DFT results

harmonic transition-state theory on rev-vdW-DF2 run on the reaction hfac* + CH3OH* → Hhfac* + CH3O* on Rh(100), Hhfac: hexafluoroacetylacetone (enol), hfac: hexafluoroacetylacetonate (remark: this method missed its lab check on barriers; a lower minimum lies just before the saddle) finished: base-10 logarithm of the per-site forward rate constant in s⁻¹ at 200 °C and unit coverages = 13.0, base-10 logarithm of the per-site forward rate constant in s⁻¹ at 300 °C and unit coverages = 12.7, base-10 logarithm of the per-site forward rate constant in s⁻¹ at 400 °C and unit coverages = 12.5